DFT results

1. Al$_{2}$BeSiN$_{4}$ (I-4), temperature: 300, grain: 20: r2SCAN+rVV10 κ$_{L}$ along the highest-κ direction at 300 K (r2SCAN, BTE) 142.03 W m⁻¹ K⁻¹, isotopically pure average lattice thermal conductivity at 300 K (r2SCAN, BTE) 139.42 W m⁻¹ K⁻¹, proportion of heat-carrying phonon scattering due to four-phonon interactions in an r2SCAN BTE calculation at 300 K 1.6 %, κ-weighted median phonon MFP (r2SCAN, BTE, 300 K) 188.0 nm, r2SCAN phonon thermal conductivity in the a direction at 300 K from Boltzmann transport theory 142.03 W m⁻¹ K⁻¹, b-axis lattice thermal conductivity at 300 K from the Boltzmann transport equation with r2SCAN 142.03 W m⁻¹ K⁻¹
2. Ga$_{7}$InSe$_{11}$ (P1), temperature: 300: r2SCAN+rVV10 κ$_{L}$ along the highest-κ direction at 300 K (r2SCAN, BTE) 1.30 W m⁻¹ K⁻¹, isotopically pure average lattice thermal conductivity at 300 K (r2SCAN, BTE) 1.17 W m⁻¹ K⁻¹, proportion of heat-carrying phonon scattering due to four-phonon interactions in an r2SCAN BTE calculation at 300 K 15.0 %, κ-weighted median phonon MFP (r2SCAN, BTE, 300 K) 55.1 nm, r2SCAN phonon thermal conductivity in the a direction at 300 K from Boltzmann transport theory 1.25 W m⁻¹ K⁻¹, b-axis lattice thermal conductivity at 300 K from the Boltzmann transport equation with r2SCAN 1.06 W m⁻¹ K⁻¹
3. InCdHgNaTe$_{4}$ (I-4), temperature: 300: r2SCAN κ$_{L}$ along the highest-κ direction at 300 K (r2SCAN, BTE) 0.66 W m⁻¹ K⁻¹, isotopically pure average lattice thermal conductivity at 300 K (r2SCAN, BTE) 0.62 W m⁻¹ K⁻¹, proportion of heat-carrying phonon scattering due to four-phonon interactions in an r2SCAN BTE calculation at 300 K 29.6 %, κ-weighted median phonon MFP (r2SCAN, BTE, 300 K) 17.1 nm, r2SCAN phonon thermal conductivity in the a direction at 300 K from Boltzmann transport theory 0.66 W m⁻¹ K⁻¹, b-axis lattice thermal conductivity at 300 K from the Boltzmann transport equation with r2SCAN 0.66 W m⁻¹ K⁻¹
4. Cu$_{2}$GeO$_{3}$ (P-1), temperature: 300: r2SCAN (remark: without scattering by electrons) κ$_{L}$ along the highest-κ direction at 300 K (r2SCAN, BTE) 7.47 W m⁻¹ K⁻¹, isotopically pure average lattice thermal conductivity at 300 K (r2SCAN, BTE) 5.37 W m⁻¹ K⁻¹, r2SCAN phonon thermal conductivity in the a direction at 300 K from Boltzmann transport theory 6.55 W m⁻¹ K⁻¹, b-axis lattice thermal conductivity at 300 K from the Boltzmann transport equation with r2SCAN 7.36 W m⁻¹ K⁻¹, r2SCAN BTE lattice thermal conductivity along c at 300 K 2.19 W m⁻¹ K⁻¹
5. TaAlBa$_{2}$O$_{6}$ (Fm-3m), temperature: 300: r2SCAN κ$_{L}$ along the highest-κ direction at 300 K (r2SCAN, BTE) 8.77 W m⁻¹ K⁻¹, isotopically pure average lattice thermal conductivity at 300 K (r2SCAN, BTE) 8.82 W m⁻¹ K⁻¹, proportion of heat-carrying phonon scattering due to four-phonon interactions in an r2SCAN BTE calculation at 300 K 4.3 %, κ-weighted median phonon MFP (r2SCAN, BTE, 300 K) 54.0 nm, r2SCAN phonon thermal conductivity in the a direction at 300 K from Boltzmann transport theory 8.77 W m⁻¹ K⁻¹, b-axis lattice thermal conductivity at 300 K from the Boltzmann transport equation with r2SCAN 8.77 W m⁻¹ K⁻¹
6. tetragonal CuBeAuSiTe4 (I-4, #82), temperature: 300: r2SCAN+rVV10 κ$_{L}$ along the highest-κ direction at 300 K (r2SCAN, BTE) 1.92 W m⁻¹ K⁻¹, isotopically pure average lattice thermal conductivity at 300 K (r2SCAN, BTE) 1.79 W m⁻¹ K⁻¹, proportion of heat-carrying phonon scattering due to four-phonon interactions in an r2SCAN BTE calculation at 300 K 21.2 %, κ-weighted median phonon MFP (r2SCAN, BTE, 300 K) 46.8 nm, r2SCAN phonon thermal conductivity in the a direction at 300 K from Boltzmann transport theory 1.92 W m⁻¹ K⁻¹, b-axis lattice thermal conductivity at 300 K from the Boltzmann transport equation with r2SCAN 1.92 W m⁻¹ K⁻¹
7. SnHfO$_{4}$ (Pmn2$_{1}$): r2SCAN κ$_{L}$ along the highest-κ direction at 300 K (r2SCAN, BTE) 32.36 W m⁻¹ K⁻¹
8. zircon-type TaBO$_{4}$, temperature: 300: r2SCAN κ$_{L}$ along the highest-κ direction at 300 K (r2SCAN, BTE) 52.17 W m⁻¹ K⁻¹, isotopically pure average lattice thermal conductivity at 300 K (r2SCAN, BTE) 46.31 W m⁻¹ K⁻¹, proportion of heat-carrying phonon scattering due to four-phonon interactions in an r2SCAN BTE calculation at 300 K 2.2 %, κ-weighted median phonon MFP (r2SCAN, BTE, 300 K) 191.0 nm, r2SCAN phonon thermal conductivity in the a direction at 300 K from Boltzmann transport theory 43.13 W m⁻¹ K⁻¹, b-axis lattice thermal conductivity at 300 K from the Boltzmann transport equation with r2SCAN 43.13 W m⁻¹ K⁻¹